First-principles data

According to r2SCAN on r2SCAN+rVV10 geometries, a surface Hf atom (bonded to 4 F and 4 O; 2.2 Å below the adsorbate-free surface's top heavy atom) beside intact adsorbed dicobalt hexacarbonyl tert-butylacetylene on monoclinic HfO2(-111) fluorinated to 18.3 F atoms/nm² (θ = 0.76 nm⁻²) (remark: the surface is metastable, as it has a lower form; a bond of the surface opens; less sure, as electrons probably drifted into a level that the hole pulls down) has a Bader atomic charge q(Hf) in the core-hole final state, hole charge counted of 2.87 e.